Relaxed structures from a DFT study of Si on Zn's site in MgZnSe2 (P-4m2)

They can include metastable forms and reference structures, such as a clean host or a free molecule. Learned potentials proposed many of the starting structures, and made any amorphous part.

A periodic cell (Mg12Se24SiZn11, charge +2), relaxed in r2SCAN+rVV10:
48
Lattice="-4.0806 -8.1612 -5.8158 4.0806 -8.1612 5.8158 -8.1612 4.0806 5.8158" pbc="T T T"
Si -2.046 -6.106 -2.916
Zn -6.198 -6.097 -2.808
Se -6.123 -8.171 -1.557
Se -2.046 -8.029 -1.646
Se -2.044 -4.19 -1.631
Se -2.025 -12.214 -1.516
Se -6.131 -4.033 -1.518
Mg -4.088 -12.213 -0.019
Mg -4.132 -8.115 -0.001
Mg -8.199 -4.105 -0.033
Mg -4.128 -4.116 0.021
Se -4.056 -10.165 1.482
Se -0.029 -10.163 1.521
Se -8.149 -6.107 1.505
Se -4.07 -6.12 1.538
Se -4.115 -2.051 1.497
Se -0.043 -2.05 1.491
Se 0.122 -14.268 1.606
Se -0.013 -6.11 1.568
Se -8.297 -2.025 1.61
Zn -6.108 -10.177 2.843
Zn -10.211 -6.219 2.776
Zn -2.075 -10.154 2.911
Zn -6.114 -6.128 2.896
Zn -2.082 -2.065 2.895
Zn -2.055 -6.118 2.951
Zn -6.054 -2.047 2.997
Se -6.104 -12.211 4.239
Se -6.122 -8.165 4.26
Se -2.053 -8.162 4.325
Se 2.056 -8.162 4.309
Se -6.135 -4.096 4.286
Se -2.051 -4.069 4.29
Se -6.115 0.022 4.267
Mg 0.001 -8.152 5.817
Mg -8.123 -8.085 5.785
Mg -4.118 -8.097 5.785
Mg -4.081 -4.061 5.813
Mg -8.129 -4.02 5.837
Mg -8.111 -0.044 5.824
Mg -4.074 -0.003 5.805
Mg -8.108 4.043 5.77
Se -4.048 -6.109 7.34
Se 0.053 -6.098 7.319
Se -4.091 -2.027 7.335
Zn -6.106 -6.002 8.607
Zn -1.988 -6.099 8.7
Zn -6.104 -2.03 8.729

A periodic cell (Mg12Se24SiZn11), relaxed in r2SCAN+rVV10:
48
Lattice="-4.0806 -8.1612 -5.8158 4.0806 -8.1612 5.8158 -8.1612 4.0806 5.8158" pbc="T T T"
Mg -4.055 -8.174 -5.76
Zn -2.047 -10.156 -2.817
Zn -6.173 -6.139 -2.806
Se -2.041 -8.098 -1.608
Se -2.029 -12.253 -1.519
Se -6.112 -8.208 -1.505
Se -6.17 -4.066 -1.49
Se -2.03 -4.039 -1.542
Mg -3.987 -8.224 -0.062
Mg -0.09 -8.203 -0.064
Mg -8.135 -8.19 0.028
Mg -8.214 -4.109 0.043
Mg -4.12 -4.147 -0.007
Se -4.086 -10.236 1.514
Se -8.181 -6.152 1.533
Se -4.061 -6.179 1.497
Se 0.002 -6.17 1.513
Se -4.081 -2.094 1.518
Se 0.002 -2.084 1.522
Se -0.015 -14.277 1.612
Se -0.012 -10.183 1.565
Se -8.157 -2.063 1.605
Zn -6.13 -10.23 2.871
Zn -2.067 -10.194 2.909
Zn 2.047 -10.062 2.936
Zn -6.111 -6.144 2.851
Zn -2.034 -6.139 2.894
Zn 2.033 -6.103 2.903
Zn -2.029 -2.068 2.903
Zn -6.059 -2.087 2.991
Se -6.136 -8.191 4.216
Se -6.136 -12.24 4.306
Se -2.062 -8.166 4.308
Se -6.122 -4.148 4.304
Se -2.035 -4.111 4.285
Se -6.087 -0.015 4.299
Se 2.048 -8.095 4.357
Mg -4.129 -8.172 5.802
Mg -0.028 -8.187 5.84
Mg -8.138 -8.143 5.813
Mg -4.074 -4.123 5.809
Mg 0.011 -4.112 5.81
Mg -8.109 -0.048 5.827
Se -4.097 -2.088 7.331
Se -4.055 -6.137 7.374
Se 0.01 -6.141 7.365
Si -6.112 -8.919 7.823
Zn -2.021 -6.121 8.747

A periodic cell (Mg12Se24SiZn11, charge -2), relaxed in r2SCAN+rVV10 with forces of up to 0.11 eV/Å left:
48
Lattice="-4.0806 -8.1612 -5.8158 4.0806 -8.1612 5.8158 -8.1612 4.0806 5.8158" pbc="T T T"
Zn -6.272 -6.222 -2.885
Zn -1.958 -10.207 -2.722
Se -2.012 -8.088 -1.638
Se -6.137 -4.124 -1.595
Se -6.13 -8.219 -1.46
Se -2.065 -3.797 -1.477
Se -1.857 -12.255 -1.418
Mg -3.958 -8.191 -0.082
Mg -0.067 -8.179 -0.078
Mg -3.962 -12.289 -0.007
Mg -8.144 -4.114 -0.044
Mg -0.047 -4.085 0.015
Mg -4.114 -4.025 -0.033
Mg -0.1 -0.079 0.008
Se -0.338 -14.388 1.441
Se -4.021 -6.105 1.432
Se -7.695 -2.115 1.355
Se -4.103 -10.223 1.478
Se -0.078 -10.133 1.548
Se -8.17 -6.126 1.489
Se 0.008 -6.14 1.513
Se 0.113 -2.086 1.569
Se -3.952 -2.03 1.565
Si -10.159 -1.371 2.275
Zn -6.153 -10.216 2.834
Zn -6.08 -6.092 2.768
Zn -2.112 -10.147 2.939
Zn 1.959 -10.029 2.894
Zn -2.031 -6.175 2.906
Zn -1.916 -2.058 2.914
Zn 2.028 -6.035 2.96
Zn -5.948 -2.082 2.985
Se -6.128 -8.135 4.089
Se -6.177 -12.199 4.328
Se 1.931 -8.06 4.318
Se -6.07 -4.145 4.305
Se -1.955 -4.115 4.291
Se -6.137 -0.008 4.323
Se -2.224 -8.136 4.359
Mg -0.136 -8.178 5.822
Mg -4.016 -4.123 5.791
Mg -4.096 -0.023 5.849
Mg -7.786 -8.218 6.046
Mg -4.459 -8.217 6.012
Se -4.133 -2.089 7.31
Se -4.123 -6.074 7.384
Se -0.143 -6.142 7.369
Zn -2.128 -6.097 8.78

A periodic cell (Mg12Se24SiZn11, charge -1, net moment 1 μB), relaxed in r2SCAN+rVV10:
48
Lattice="-4.0806 -8.1612 -5.8158 4.0806 -8.1612 5.8158 -8.1612 4.0806 5.8158" pbc="T T T"
Zn -6.293 -6.189 -2.854
Zn -1.998 -10.142 -2.789
Se -2.027 -8.048 -1.632
Se -6.143 -4.102 -1.553
Se -1.954 -12.221 -1.481
Se -6.128 -8.207 -1.472
Se -2.046 -3.934 -1.515
Mg -3.976 -8.182 -0.071
Mg -0.067 -8.17 -0.081
Mg -4.017 -12.271 0.001
Mg -8.157 -8.183 0.048
Mg -8.15 -4.101 0.005
Mg -4.103 -4.093 -0.023
Mg 0 -4.112 0.007
Mg -0.071 -0.051 0.011
Se -0.315 -14.354 1.482
Se -4.091 -10.213 1.497
Se -0.06 -10.16 1.523
Se 0.009 -6.151 1.52
Se -8.156 -6.129 1.525
Se -4.043 -6.135 1.486
Se -7.837 -2.091 1.483
Se -3.963 -2.059 1.526
Se 0.075 -2.082 1.538
Si -10.208 -1.212 2.156
Zn -6.09 -6.115 2.842
Zn -6.128 -10.22 2.873
Zn -2.082 -10.176 2.922
Zn 1.969 -10.09 2.891
Zn -2.023 -6.15 2.909
Zn 2.032 -6.062 2.939
Zn -1.942 -2.05 2.913
Zn -5.935 -2.084 2.974
Se -6.126 -8.164 4.19
Se -6.153 -12.216 4.337
Se -2.133 -8.155 4.326
Se 1.973 -8.1 4.303
Se -6.074 -4.133 4.316
Se -1.989 -4.103 4.29
Se -6.102 -0.016 4.318
Mg -0.075 -8.173 5.827
Mg -4.031 -4.118 5.818
Mg -8.015 -8.196 5.914
Mg -4.235 -8.196 5.9
Se -4.104 -2.082 7.344
Se -4.117 -6.112 7.381
Se -0.127 -6.136 7.363
Zn -2.112 -6.111 8.781

A periodic cell (Mg12Se24SiZn11, charge +1, net moment 1 μB), relaxed in r2SCAN+rVV10:
48
Lattice="-4.0806 -8.1612 -5.8158 4.0806 -8.1612 5.8158 -8.1612 4.0806 5.8158" pbc="T T T"
Zn -6.163 -6.106 -2.862
Si -2.037 -6.107 -2.859
Se -2.052 -8.215 -1.578
Se -2.052 -4.002 -1.567
Se -2.035 -12.254 -1.514
Se -6.118 -8.163 -1.545
Se -6.119 -4.05 -1.53
Mg -4.108 -8.155 0.003
Mg -8.173 -4.096 -0.028
Mg -4.106 -4.073 0.013
Se 0.042 -14.269 1.549
Se -4.079 -10.19 1.509
Se -0.01 -10.183 1.517
Se -8.148 -6.117 1.502
Se -4.068 -6.115 1.509
Se -0.008 -6.112 1.513
Se -8.196 -2.025 1.543
Se -4.099 -2.027 1.513
Se -0.015 -2.033 1.508
Zn -10.197 -6.22 2.835
Zn -6.127 -10.189 2.874
Zn -2.053 -10.17 2.897
Zn -6.11 -6.121 2.889
Zn -2.038 -6.111 2.909
Zn -2.055 -2.047 2.893
Zn -6.081 -2.036 2.961
Se -6.113 -12.223 4.267
Se -6.119 -8.157 4.269
Se -2.044 -8.15 4.295
Se 2.045 -8.116 4.309
Se -6.134 -4.088 4.282
Se -2.046 -4.071 4.28
Se -6.13 0.021 4.282
Mg -8.139 -8.116 5.79
Mg -4.096 -8.113 5.789
Mg -0.007 -8.146 5.813
Mg -8.156 -4.065 5.817
Mg -4.082 -4.064 5.802
Mg -0.01 -4.062 5.803
Mg -8.15 0.003 5.817
Mg -4.078 0.001 5.798
Se -4.065 -6.101 7.333
Se 0.019 -6.104 7.326
Se -4.087 -2.028 7.322
Zn -2.019 -6.104 8.708
Zn -6.115 -5.995 8.666
Zn -6.116 -2.025 8.711
Mg -4.052 -4.096 11.602

A periodic cell (Mg12Se24SiZn11), relaxed in r2SCAN+rVV10 with forces of up to 0.13 eV/Å left:
48
Lattice="-4.0806 -8.1612 -5.8158 4.0806 -8.1612 5.8158 -8.1612 4.0806 5.8158" pbc="T T T"
Mg -4.072 -8.158 -5.792
Zn -6.109 -6.114 -2.894
Si -1.967 -6.115 -2.695
Se -2.028 -12.338 -1.495
Se -2.066 -8.441 -1.475
Se -6.108 -8.157 -1.524
Se -6.113 -4.078 -1.52
Se -2.07 -3.795 -1.455
Mg -4.082 -12.239 0.001
Mg -4.09 -8.211 0.03
Mg -0.01 -8.208 -0.011
Mg -8.165 -4.1 -0.017
Mg -4.102 -4.016 0.042
Mg -0.02 -4.029 0.007
Se 0.013 -10.211 1.539
Se -8.152 -6.139 1.506
Se -4.062 -6.116 1.492
Se 0.004 -6.121 1.459
Se -8.133 -2.016 1.465
Se 0.065 -14.276 1.567
Se -4.096 -10.228 1.561
Se -4.09 -1.992 1.562
Se 0.016 -2.028 1.55
Zn -6.142 -10.201 2.917
Zn -2.033 -10.197 2.911
Zn -10.181 -6.296 2.892
Zn -6.106 -6.118 2.879
Zn -2.013 -6.114 2.871
Zn -6.128 -2.013 2.923
Zn -2.03 -2.034 2.909
Se -6.134 -12.238 4.298
Se -6.123 -8.148 4.279
Se -2.021 -8.141 4.272
Se 2.054 -8.074 4.322
Se -6.136 -4.078 4.27
Se -2.027 -4.084 4.273
Se -6.149 0.024 4.295
Mg -8.143 -8.162 5.825
Mg -4.07 -8.119 5.778
Mg 0.002 -8.144 5.817
Mg -4.079 -4.068 5.779
Mg -4.082 -0.004 5.787
Se -4.074 -6.091 7.322
Se -4.078 -2.038 7.312
Se 0.01 -6.112 7.351
Zn -2.041 -6.103 8.714
Zn -6.108 -5.959 8.706
Zn -6.125 -2.047 8.682

A periodic cell (Mg12Se24SiZn11), relaxed in r2SCAN+rVV10 with forces of up to 0.17 eV/Å left:
48
Lattice="-4.0806 -8.1612 -5.8158 4.0806 -8.1612 5.8158 -8.1612 4.0806 5.8158" pbc="T T T"
Mg -4.024 -8.17 -5.7
Se -3.89 -6.138 -4.119
Zn -6.041 -6.142 -2.839
Si -1.861 -6.149 -2.562
Se -6.107 -8.196 -1.485
Se -6.102 -4.096 -1.476
Se -2.072 -3.81 -1.488
Se -1.987 -12.391 -1.419
Se -2.1 -8.527 -1.442
Mg -4.063 -12.271 0.046
Mg -0.035 -8.227 -0.004
Mg -8.155 -4.128 0.02
Mg -0.028 -4.073 0.01
Mg 0.066 -12.281 0.098
Mg -4.1 -8.259 0.079
Mg -4.071 -4.054 0.056
Se -8.153 -6.169 1.542
Se 0.021 -6.153 1.494
Se -4.053 -6.146 1.52
Se -8.131 -2.04 1.49
Se -4.09 -10.267 1.617
Se 0.028 -10.207 1.576
Se 0.02 -2.091 1.579
Se -4.075 -2.035 1.585
Zn -10.179 -6.375 2.938
Zn -6.101 -6.149 2.91
Zn -2.002 -6.14 2.898
Zn -6.117 -2.057 2.935
Zn -2.021 -2.071 2.949
Zn -6.137 -10.233 2.968
Zn -2.016 -10.214 2.952
Se -6.124 -12.271 4.344
Se -6.112 -8.173 4.322
Se -2.001 -8.161 4.315
Se -6.137 -4.106 4.299
Se -2.012 -4.116 4.313
Se -6.142 -0.017 4.314
Se 2.097 -8.082 4.397
Mg -4.056 -8.13 5.815
Mg -4.074 -4.087 5.807
Mg -4.087 -0.031 5.821
Mg 0.021 -8.169 5.864
Se -4.049 -6.102 7.359
Se 0.063 -6.141 7.402
Se -4.067 -2.065 7.35
Zn -6.088 -5.928 8.742
Zn -6.107 -2.079 8.728
Zn -2.008 -6.132 8.752

A periodic cell (Mg12Se24SiZn11), relaxed in r2SCAN+rVV10 with forces of up to 0.11 eV/Å left:
48
Lattice="-4.0806 -8.1612 -5.8158 4.0806 -8.1612 5.8158 -8.1612 4.0806 5.8158" pbc="T T T"
Zn -6.139 -6.113 -2.926
Si -2.008 -6.106 -2.749
Se -2.041 -12.307 -1.516
Se -2.063 -8.406 -1.484
Se -6.114 -8.148 -1.541
Se -6.114 -4.077 -1.547
Se -2.068 -3.807 -1.476
Mg -4.097 -8.195 0.013
Mg -8.153 -4.088 -0.03
Mg -4.104 -4.022 0.016
Mg -0.018 -4.027 -0.002
Se 0.001 -14.269 1.512
Se -4.103 -10.217 1.54
Se 0.003 -10.203 1.521
Se -8.148 -6.125 1.497
Se -4.069 -6.108 1.481
Se -0.006 -6.112 1.459
Se -8.11 -2.024 1.463
Se -4.083 -1.999 1.542
Se 0.016 -2.015 1.53
Zn -6.143 -10.199 2.906
Zn -2.043 -10.19 2.893
Zn -10.182 -6.26 2.874
Zn -6.106 -6.115 2.878
Zn -2.026 -6.106 2.867
Zn -6.108 -2.022 2.921
Zn -2.026 -2.028 2.895
Se -6.129 -12.235 4.292
Se -6.118 -8.148 4.275
Se -2.032 -8.138 4.26
Se 2.035 -8.07 4.301
Se -6.13 -4.078 4.271
Se -2.035 -4.074 4.264
Se -6.143 0.02 4.29
Mg -8.152 -8.145 5.798
Mg -4.069 -8.124 5.783
Mg -0.011 -8.146 5.806
Mg -8.17 -4.11 5.801
Mg -4.077 -4.065 5.784
Mg -0.008 -4.072 5.805
Mg -4.079 0.005 5.785
Se -4.083 -6.092 7.321
Se -0.018 -6.11 7.331
Se -4.082 -2.03 7.309
Zn -2.052 -6.106 8.715
Zn -6.124 -5.957 8.693
Zn -6.131 -2.028 8.678
Mg -4.081 -4.075 11.622

A periodic cell (Mg24Se48SiZn23, charge +2), relaxed in r2SCAN+rVV10:
96
Lattice="0 8.1612 11.6317 8.1612 -12.2419 0 8.1612 12.2419 0" pbc="T T T"
Mg 8.162 4.087 0.008
Mg 12.239 4.091 0.009
Se 8.143 -6.118 1.518
Se 4.104 -2.03 1.514
Se 8.168 -2.043 1.523
Se 12.233 -2.042 1.52
Se 8.141 2.036 1.526
Se 12.261 2.038 1.527
Se 4.102 6.123 1.516
Se 8.17 6.128 1.527
Se 12.236 6.13 1.53
Se 8.137 10.211 1.512
Se 8.282 -10.2 1.612
Se 3.957 2.042 1.61
Zn 10.203 -6.019 2.791
Zn 10.2 10.102 2.775
Zn 6.098 -6.096 2.903
Zn 6.147 -2.061 2.902
Zn 10.201 -2.044 2.903
Si 2.038 2.042 2.91
Zn 10.201 2.044 2.926
Zn 6.147 6.143 2.901
Zn 10.202 6.129 2.913
Zn 6.091 10.179 2.896
Zn 6.214 2.039 3.013
Zn 14.185 2.042 3.018
Se 2.037 0.123 4.196
Se 2.039 3.956 4.206
Se 6.119 -4.078 4.289
Se 10.202 -4.11 4.287
Se 6.116 -0.018 4.29
Se 10.198 -0.006 4.282
Se 14.278 -0.02 4.287
Se 6.122 4.099 4.289
Se 10.201 4.092 4.293
Se 14.28 4.101 4.293
Se 6.122 8.163 4.286
Se 10.201 8.201 4.289
Mg 8.156 -4.083 5.81
Mg 8.174 0.003 5.823
Mg 12.221 0.003 5.822
Mg 8.174 4.092 5.835
Mg 12.226 4.093 5.837
Mg 4.086 8.158 5.809
Mg 8.155 8.166 5.815
Mg 12.245 8.168 5.817
Mg 8.103 12.274 5.847
Mg 4.128 0.035 5.851
Mg 4.138 4.04 5.853
Mg 16.263 4.04 5.858
Se 8.177 -6.135 7.316
Se 8.158 -2.044 7.329
Se 8.156 2.041 7.338
Se 12.247 2.04 7.338
Se 4.067 6.105 7.315
Se 8.162 6.137 7.344
Se 12.244 6.138 7.345
Se 4.086 10.198 7.328
Se 8.176 10.22 7.323
Se 12.228 10.222 7.325
Se 4.08 2.036 7.381
Se 8.16 14.273 7.379
Zn 6.121 -2.031 8.706
Zn 10.203 -2.037 8.685
Zn 6.148 2.04 8.749
Zn 10.201 2.063 8.701
Zn 2.042 6.098 8.707
Zn 6.116 6.123 8.707
Zn 10.203 6.131 8.726
Zn 14.29 6.126 8.708
Zn 6.122 10.21 8.705
Zn 10.202 10.205 8.728
Zn 6.094 14.28 8.749
Zn 10.2 14.279 8.764
Se 6.127 -0.016 10.127
Se 10.201 -0.002 10.076
Se 2.04 4.089 10.111
Se 6.117 4.091 10.099
Se 10.2 4.082 10.098
Se 14.285 4.09 10.098
Se 2.043 8.164 10.071
Se 6.112 8.177 10.101
Se 10.202 8.172 10.105
Se 14.293 8.179 10.103
Se 6.113 12.224 10.126
Se 10.201 12.234 10.118
Mg 8.191 0.056 11.591
Mg 4.086 4.07 11.618
Mg 8.16 4.1 11.61
Mg 12.241 4.099 11.607
Mg 0.025 8.115 11.581
Mg 4.058 8.115 11.581
Mg 8.161 8.153 11.623
Mg 12.242 8.156 11.623
Mg 4.049 12.297 11.591
Mg 8.153 16.31 11.616

A periodic cell (Mg24Se48SiZn23), relaxed in r2SCAN+rVV10:
96
Lattice="0 8.1612 11.6317 8.1612 -12.2419 0 8.1612 12.2419 0" pbc="T T T"
Mg 8.202 -8.131 0.008
Mg 4.067 -4.076 0.012
Mg 4.038 -0.031 0.027
Mg 8.146 0.007 0.012
Mg 12.246 0.003 0.011
Mg 4.027 4.109 0.007
Mg 8.146 4.088 0
Mg 12.244 4.086 0.002
Mg 8.164 8.17 0.012
Mg 8.19 12.213 0.026
Se 8.136 -6.076 1.548
Se 8.162 -2.03 1.535
Se 12.235 -2.032 1.536
Se 12.247 2.048 1.539
Se 8.15 2.052 1.54
Se 8.171 6.12 1.529
Se 12.23 6.118 1.531
Se 4.104 6.166 1.549
Se 8.159 -10.222 1.592
Se 4.059 -2.056 1.551
Se 4.078 2.019 1.596
Se 8.175 10.191 1.551
Si 2.04 3.308 1.986
Zn 6.092 -6.085 2.917
Zn 10.201 -5.975 2.908
Zn 6.11 -2.035 2.901
Zn 10.198 -1.995 2.916
Zn 10.2 2.05 2.925
Zn 10.2 6.128 2.924
Zn 6.149 6.156 2.918
Zn 6.125 10.206 2.902
Zn 6.17 2.03 2.995
Zn 14.23 2.027 2.993
Zn 10.197 10.264 3.019
Se 2.034 0.081 4.231
Se 6.099 -4.065 4.308
Se 10.197 -4.012 4.332
Se 6.109 -0.017 4.317
Se 10.198 0.023 4.313
Se 14.284 -0.02 4.319
Se 2.038 4.114 4.255
Se 6.129 4.106 4.296
Se 10.199 4.088 4.304
Se 14.272 4.103 4.294
Se 10.197 8.146 4.309
Se 6.134 8.176 4.309
Mg 8.133 -4.081 5.829
Mg 3.985 -0.036 5.773
Mg 8.149 -0.004 5.832
Mg 12.244 -0.003 5.834
Mg 4.111 4.037 5.826
Mg 8.165 4.1 5.839
Mg 12.234 4.102 5.837
Mg 4.098 8.162 5.83
Mg 8.172 8.17 5.843
Mg 12.22 8.174 5.844
Mg 8.245 12.199 5.774
Mg 8.126 16.275 5.826
Se 8.169 -6.142 7.326
Se 4.076 2.008 7.338
Se 8.146 2.048 7.34
Se 12.251 2.052 7.338
Se 4.066 6.1 7.327
Se 8.161 14.245 7.338
Se 8.143 -2.046 7.351
Se 8.152 6.129 7.373
Se 12.245 6.131 7.372
Se 4.089 10.195 7.353
Se 8.148 10.201 7.375
Se 12.246 10.206 7.373
Zn 10.195 -2.046 8.696
Zn 6.11 2.034 8.727
Zn 10.199 2.057 8.693
Zn 2.036 6.108 8.728
Zn 6.099 6.126 8.742
Zn 14.297 6.127 8.74
Zn 10.198 10.197 8.731
Zn 6.127 14.276 8.724
Zn 10.199 14.276 8.717
Zn 6.114 -2.032 8.752
Zn 10.199 6.126 8.75
Zn 6.117 10.207 8.753
Se 10.196 0.004 10.039
Se 6.139 0.01 10.131
Se 2.037 4.074 10.106
Se 6.103 4.08 10.108
Se 10.199 4.073 10.116
Se 14.294 4.081 10.106
Se 2.035 8.165 10.099
Se 6.087 8.164 10.14
Se 10.196 8.165 10.133
Se 14.305 8.166 10.138
Se 10.197 12.241 10.117
Se 6.091 12.253 10.128
Mg 8.146 4.105 11.626
Mg 12.251 4.102 11.625

A periodic cell (Mg24Se48SiZn23, charge -1, net moment 1 μB), relaxed in r2SCAN+rVV10:
96
Lattice="0 8.1612 11.6317 8.1612 -12.2419 0 8.1612 12.2419 0" pbc="T T T"
Mg 4.073 -4.082 0.012
Mg 12.251 -4.055 0.004
Mg 8.151 0.024 0.006
Mg 12.233 0.019 0.013
Mg 8.157 8.161 0.019
Mg 8.125 12.177 0.002
Mg 8.302 -8.175 0.091
Mg 3.939 4.074 0.087
Se 4.358 1.972 1.445
Se 7.886 -10.278 1.452
Se 8.141 -6.065 1.539
Se 4.074 -2.066 1.548
Se 8.171 -2.011 1.531
Se 12.241 -2.016 1.54
Se 8.226 2.059 1.534
Se 12.181 2.058 1.534
Se 8.162 6.115 1.536
Se 12.219 6.116 1.532
Se 4.088 6.175 1.548
Se 8.172 10.172 1.557
Si 2.038 2.926 2.158
Zn 6.1 -6.103 2.906
Zn 10.187 -6.001 2.912
Zn 6.122 -2.03 2.909
Zn 10.204 -1.978 2.926
Zn 6.122 6.128 2.919
Zn 10.189 6.139 2.932
Zn 6.13 10.207 2.922
Zn 6.243 2.004 2.959
Zn 14.161 2.002 2.963
Zn 10.203 2.065 2.959
Zn 10.212 10.285 3.01
Se 2.049 0.111 4.207
Se 6.108 -4.073 4.303
Se 10.194 -3.987 4.321
Se 6.141 -0.022 4.335
Se 10.205 0.035 4.339
Se 14.273 -0.024 4.341
Se 6.12 4.081 4.296
Se 10.193 4.104 4.322
Se 14.269 4.092 4.29
Se 2.033 4.245 4.337
Se 6.122 8.162 4.311
Se 10.195 8.168 4.312
Mg 8.143 -4.077 5.827
Mg 4 -0.005 5.756
Mg 4.081 4.071 5.822
Mg 8.146 4.104 5.832
Mg 12.246 4.11 5.824
Mg 16.304 4.075 5.822
Mg 4.079 8.162 5.825
Mg 8.162 8.195 5.839
Mg 12.231 8.2 5.838
Mg 8.259 12.238 5.755
Mg 8.163 -0.01 5.866
Mg 12.248 -0.008 5.867
Se 8.153 -6.119 7.349
Se 4.084 2.028 7.334
Se 8.144 2.064 7.346
Se 12.263 2.069 7.34
Se 4.074 6.119 7.348
Se 8.166 6.139 7.348
Se 12.232 6.143 7.347
Se 8.162 14.271 7.332
Se 8.144 -2.056 7.372
Se 4.087 10.185 7.367
Se 8.147 10.236 7.359
Se 12.257 10.235 7.364
Zn 10.199 -2.056 8.721
Zn 6.105 2.027 8.745
Zn 10.206 2.07 8.691
Zn 2.033 6.124 8.738
Zn 6.12 6.131 8.718
Zn 10.2 6.14 8.736
Zn 14.274 6.132 8.725
Zn 10.2 10.226 8.711
Zn 6.141 14.271 8.742
Zn 10.202 14.287 8.706
Zn 6.116 -1.995 8.78
Zn 6.121 10.245 8.765
Se 10.2 0.018 10.015
Se 2.034 4.079 10.113
Se 6.109 4.093 10.103
Se 10.203 4.093 10.11
Se 14.287 4.091 10.105
Se 2.034 8.16 10.136
Se 6.13 8.159 10.092
Se 10.197 8.183 10.11
Se 14.26 8.155 10.101
Se 10.195 12.258 10.115
Se 6.183 0.033 10.161
Se 6.05 12.274 10.152
Mg 8.148 4.11 11.626
Mg 4.104 8.107 11.63
Mg 8.127 12.247 11.623
Mg 12.261 12.247 11.625

A periodic cell (Mg24Se48SiZn23, charge +1, net moment 1 μB), relaxed in r2SCAN+rVV10:
96
Lattice="0 8.1612 11.6317 8.1612 -12.2419 0 8.1612 12.2419 0" pbc="T T T"
Mg 8.161 -0.001 0.001
Mg 12.241 0 0.001
Mg 8.16 4.083 0.003
Mg 12.239 4.085 0.002
Se 8.155 -6.11 1.524
Se 4.088 -2.049 1.521
Se 8.16 -2.039 1.524
Se 12.241 -2.038 1.523
Se 4.033 2.043 1.549
Se 8.151 2.041 1.531
Se 12.25 2.042 1.531
Se 4.086 6.131 1.524
Se 8.163 6.119 1.527
Se 12.239 6.121 1.527
Se 8.153 10.192 1.52
Se 8.207 -10.199 1.552
Zn 6.111 -6.109 2.904
Zn 10.201 -6.008 2.863
Zn 6.13 -2.054 2.905
Zn 10.201 -2.017 2.899
Zn 10.2 2.042 2.922
Zn 6.13 6.132 2.904
Zn 10.201 6.101 2.906
Zn 10.2 10.088 2.852
Zn 6.11 10.188 2.903
Si 2.039 2.042 2.966
Zn 6.165 2.038 2.965
Zn 14.234 2.041 2.965
Se 6.119 -4.082 4.293
Se 10.201 -4.044 4.301
Se 6.111 -0.011 4.292
Se 10.199 0.006 4.292
Se 14.284 -0.011 4.29
Se 6.114 4.09 4.292
Se 10.199 4.077 4.297
Se 14.284 4.091 4.293
Se 2.037 4.154 4.284
Se 10.202 8.132 4.302
Se 6.122 8.16 4.291
Se 10.197 12.171 4.274
Mg 8.155 -4.075 5.819
Mg 4.1 -0.01 5.844
Mg 8.162 0.004 5.82
Mg 12.232 0.005 5.821
Mg 4.105 4.089 5.848
Mg 8.162 4.084 5.826
Mg 12.234 4.085 5.828
Mg 16.29 4.09 5.85
Mg 4.085 8.168 5.818
Mg 8.155 8.157 5.822
Mg 12.245 8.157 5.824
Mg 8.131 12.232 5.844
Se 8.161 -6.11 7.349
Se 8.157 -2.036 7.34
Se 4.071 2.037 7.343
Se 8.155 2.04 7.343
Se 12.246 2.04 7.343
Se 4.08 6.131 7.346
Se 8.161 6.122 7.348
Se 4.085 10.206 7.34
Se 8.168 14.279 7.342
Se 12.244 6.123 7.35
Se 8.162 10.196 7.35
Se 12.239 10.196 7.35
Zn 6.125 -2.041 8.724
Zn 10.202 -2.037 8.702
Zn 6.123 2.038 8.727
Zn 10.201 2.049 8.712
Zn 2.041 6.115 8.722
Zn 6.123 6.12 8.726
Zn 10.202 6.12 8.729
Zn 14.28 6.122 8.733
Zn 6.117 10.2 8.726
Zn 10.201 10.198 8.735
Zn 6.117 14.28 8.727
Zn 10.2 14.28 8.739
Se 6.121 -0.005 10.113
Se 10.201 -0.002 10.093
Se 2.039 4.082 10.106
Se 6.115 4.079 10.1
Se 10.2 4.077 10.105
Se 14.284 4.078 10.102
Se 2.041 8.168 10.094
Se 6.115 8.165 10.115
Se 10.201 8.16 10.112
Se 14.289 8.17 10.117
Se 6.119 12.237 10.114
Se 10.2 12.24 10.111
Mg 8.172 0.042 11.607
Mg 4.081 4.068 11.621
Mg 8.155 4.093 11.618
Mg 12.242 4.093 11.619
Mg 0.014 8.125 11.609
Mg 4.068 8.126 11.608
Mg 4.067 12.284 11.607
Mg 8.156 16.308 11.622

A periodic cell (Mg12Se24SiZn11), relaxed in r2SCAN+rVV10 with forces of up to 0.12 eV/Å left:
48
Lattice="-4.0806 -8.1612 -5.8158 4.0806 -8.1612 5.8158 -8.1612 4.0806 5.8158" pbc="T T T"
Zn -2.026 -10.248 -2.886
Zn -6.194 -6.129 -2.899
Si -2.042 -6.066 -2.823
Se -2.059 -12.254 -1.498
Se -6.143 -8.146 -1.493
Se -6.125 -4.09 -1.529
Se -2.055 -8.278 -1.445
Se -2.08 -3.837 -1.401
Mg -0.016 -12.231 -0.003
Mg -4.116 -8.17 0.044
Mg -0.006 -8.171 0.047
Mg -8.157 -4.108 -0.013
Mg -4.136 -4.021 0.064
Mg -0.023 -4.003 0.065
Se -0.1 -14.282 1.5
Se -0.016 -10.212 1.542
Se -8.158 -6.117 1.547
Se -4.088 -6.101 1.533
Se -0.011 -6.093 1.513
Se -8.061 -2.044 1.475
Se -4.111 -10.212 1.552
Se -4.081 -1.993 1.581
Se 0.009 -1.98 1.585
Zn -6.143 -10.207 2.93
Zn -2.061 -10.205 2.915
Zn 2.005 -10.081 2.92
Zn -6.115 -6.117 2.932
Zn -2.039 -6.108 2.906
Zn 2.029 -6.082 2.904
Zn -2.037 -2.026 2.945
Zn -6.096 -2.026 2.965
Se -6.144 -12.24 4.32
Se -6.127 -8.163 4.309
Se -2.041 -8.148 4.28
Se 2.005 -8.081 4.306
Se -6.137 -4.082 4.321
Se -2.052 -4.076 4.304
Se -6.161 0.018 4.335
Mg 4.041 -8.166 5.81
Mg -4.069 -8.141 5.808
Mg -0.025 -8.149 5.833
Mg -4.088 -4.081 5.831
Mg -0.019 -4.078 5.834
Mg -4.106 0.008 5.84
Se -4.092 -2.038 7.347
Se -4.115 -6.116 7.357
Se -0.066 -6.114 7.357
Zn -2.088 -6.118 8.749
